Computed values

Calculations on BeCrCm$_{3}$S$_{7}$ (P6$_{3}$, no. 173) with DFT (r2SCAN) yield a Cr NQCC (absolute value) of 3.95 MHz and a position of the highest-frequency peak in the chromium NQR spectrum of 1.98 MHz.

Calculations on TaV2MoO6 (R3) with r²SCAN+U yield a Mo NQCC (absolute value) of 0.858 MHz and a position of the highest-frequency peak in the molybdenum NQR spectrum of 0.257 MHz.